Crystal & Case & Theory & Remark & E_seg relative to the same defect in bulk Al3Sc (negative = bound) [eV] \\
\hline
diffusion of the pair of substitutional S and a vacancy on Al sites along the coincidence interface of Al3Sc(111) with N-terminated TiN(111) & 1:4 heterointerface supercell, azimuthal angle 0°, misfit strain of -3.4% and -3.4% accommodated in TiN & PBEsol & the same calculation in r2SCAN missed its lab check; an idealized interface & -0.53 \\
diffusion of the pair of substitutional Ta and a vacancy on Al sites along the Σ3 (112)[1-10] symmetric tilt grain boundary in L12 Al3Sc & - & RPBE & not checked against measurements & -1.35 \\
diffusion of the pair of substitutional W and a vacancy on Al sites along the coincidence interface of Al3Sc(111) with O-terminated α-quartz SiO2(0001) & 3:4 heterointerface supercell, azimuthal angle 30°, misfit strain of 1.7% and 1.7% accommodated in SiO2 & r2SCAN & this method missed its lab check; an idealized interface; the defect's lowest form includes an antisite, and might come apart; a lower structure may exist & -2.54 \\